Simulation summary

InAuRa2O4 (P4/mmm, no. 123), biaxially strained by -0.75% in the (110) plane | PET-MAD-S 1.6 (machine-learned potential) | V/N 19 Å³ per atom
Ba2P (Fm-3m, no. 225) | DFT-HSE06 | lowest zone-center optical phonon frequency (negative if imaginary) 80.63 cm^-1
Nb2CaO6 (C2/m, no. 12), biaxially strained by -0.5% in the (001) plane | BEEF-vdW | elastic strain energy 0.535 meV atom⁻¹ | mean in-plane normal stress in the tension-positive convention -0.989 GPa
Zn2PdBa (R-3m, no. 166), biaxially strained by +2.4% in the (0001) plane | DFT-r2SCAN | strain perpendicular to the (0001) plane -1.357 %
CdSnGeZnO4 (Pm, no. 6) | rSCAN (remark: doubtful: it includes the strain energy of another functional's geometry) | formation energy from the elements -1.3 eV/atom
ZnCa2NSb (P4/mmm, no. 123) | vdW-DF3-opt2 | V/N 20 Å³ per atom
PdK2S2 (Immm, no. 71) | PBEsol+DMFT | maximum long-time d-shell magnetic moment in the paramagnetic phase 0.022 μB | max. instantaneous d moment 0.788 μB
RhCuMo2 (I4/mmm, no. 139) | DFT-PBEsol | elastic constant C13 193.6 GPa | elastic constant C33 379.1 GPa | elastic constant C44 124.4 GPa | orientationally averaged unscreened plasma frequency 5.584 eV | ω_p (basal plane) 5.968 eV | ω_p ∥ c 4.723 eV
PdSbAs (Pmn21, no. 31), biaxially strained by +0.8% in the (001) plane | r2SCAN-L | theoretical bandgap energy 0.0 eV
PtCaGeSi2 (I4mm, no. 107) | DFT (LDA) | formation energy from the elements -0.7 eV/atom
Pd2PtMg (P4/mmm, no. 123) | vdW-DF-cx | theoretical bandgap energy 0.0 eV
RhCoTa (C2/m, no. 12), biaxially strained by -1% in the (001) plane | DFT-r2SCAN (remark: without LO-TO splitting) | ω_max(Γ) 256 cm^-1
In2GeF4 (I4/mmm, no. 139) | DFT (LDA) | elastic constant C13 27.10 GPa | elastic constant C33 53.76 GPa | elastic constant C44 21.40 GPa | Poisson's ratio (Hill) 0.299 | polycrystalline longitudinal sound velocity 3.584 km/s | aggregate shear-wave velocity V_S 1.918 km/s
PbCdAs2 (P-4m2, no. 115) | DFT-r2SCAN (remark: without LO-TO splitting) | ω_max(Γ) 194 cm^-1
Ca4LaB3O10 (Cm) | RS-DDH | theoretical bandgap energy 7.5 eV
BiAuSr (P-6m2, no. 187) | DFT-HSE06 (remark: without LO-TO splitting) | ω_max(Γ) 126 cm^-1
Ta2PbO6 (P4/mmm, no. 123), +0.75% uniaxial deformation along [001] | DFT-r2SCAN | lowest zone-center optical phonon frequency (negative if imaginary) -54.14 cm^-1 | average high-frequency dielectric constant 5.478 | n_avg (long-wavelength limit, mean over directions) 2.341 | birefringence n_∥ − n_⊥ relative to the optic axis -0.068
In4Al2PBi5 (P3m1, no. 156), keeping the In4Al2PSb5 lattice | DFT-r2SCAN | theoretical bandgap energy 0.0 eV
Bi3Al5Se3 (Pmm2, no. 25) | DFT (LDA) | formation energy from the elements -0.3 eV/atom
NbMn (Pm-3m, no. 221) | DFT-r2SCAN | elastic constant C44 78.85 GPa | Poisson's ratio (Hill) 0.300 | polycrystalline longitudinal sound velocity 6.606 km/s | aggregate shear-wave velocity V_S 3.531 km/s | Θ_D (elastic) 484.9 K
Hg3BeSeTe3 (R3m, no. 160) | PET-OMat-S (machine-learned potential) (remark: without LO-TO splitting) | ω_max(Γ) 449 cm^-1
Pb2Au2LiNaTe4 (P2, no. 3), -1% uniaxial deformation along [100] | DFT-PBEsol (remark: without LO-TO splitting) | ω_max(Γ) 268 cm^-1
ordered Sr1.75Ca0.25As (C2/m, no. 12) | PET-OMat-S (machine-learned potential) | shear modulus (VRH average) 22.22 GPa | modulus of elasticity (Hill average) 52.20 GPa | highest Gamma-point phonon wavenumber of the calculated cell 199.6 cm^-1 | energy relative to the composition-weighted average of Sr2As and Ca2As in their I4/mmm forms -7.697 meV atom⁻¹ | Poisson's ratio (Hill) 0.175 | polycrystalline longitudinal sound velocity 3.743 km/s
Ba3MgO4 (P63/mmc) | AM05 (remark: doubtful: the cell and its end members may not have kept one structure) | energy relative to the composition-weighted average of BaO and MgO in their P63/mmc forms 300.2 meV atom⁻¹
AgPdRhZr (Pmmm, no. 47) | HSE12 (remark: without LO-TO splitting) | ω_max(Γ) 219 cm^-1
YZn3Co2 (Cmmm) | r2SCAN+rVV10 | D(E) averaged from about 0.2 eV below to about 0.2 eV above E_F 0.486 states/eV per atom | electron spin polarization in an energy window around E_F -4.44 % | maximum site-projected spin moment 1.536 μB
Ga4NP2As (Cm, no. 8) | DFT-PBEsol | formation energy from the elements -0.3 eV/atom
SnV (I4/mmm, no. 139) | DFT-PBEsol | D(E) averaged from about 0.2 eV below to about 0.2 eV above E_F 0.741 states/eV per atom | mean carrier speed at the Fermi energy 3.095 10⁵ m/s | orientationally averaged unscreened plasma frequency 3.511 eV | ω_p (basal plane) 4.160 eV | ω_p ∥ c 1.538 eV | mean ρ_0 × λ over crystal directions 14.41 10⁻¹⁶ Ω m²
RuRhAl2 (P4/mmm) | HSE12s | theoretical bandgap energy 0.0 eV
Ca3AsBr3 (Pm-3m) | DD-r2SCANH | theoretical bandgap energy 3.3 eV
ordered Zr0.5Ti0.5Se2 (P2/m, no. 10), -1% uniaxial deformation along [010] | r2SCAN+D3(BJ) | theoretical bandgap energy 0.0 eV
AlGa5N4As2 (P3m1, no. 156) | DFT-r2SCAN | D(E) averaged from about 0.4 eV below to about 0.4 eV above E_F 0.090 states/eV per atom